r²SCAN run on AgCu2MnSe4 [I-42m, No. 121], Cd incorporated on the Ag sublattice (CdAg), 1 in 4 finished: density of states within about 0.4 eV of the Fermi level = 0.526 states/eV per atom, spin polarisation near the Fermi level = 44.76 %, net spin moment of the cell = 9.071 μB, largest spin moment on one atom = 3.533 μB
mBEEF run on Ti5VC2N4 [Cm, No. 8], W incorporated on the Ti sublattice (W(Ti)) (site 4 of 5), 1 in 15 (remark: doubtful: it includes the strain energy of another functional's geometry) finished: substitution energy = 4.00 eV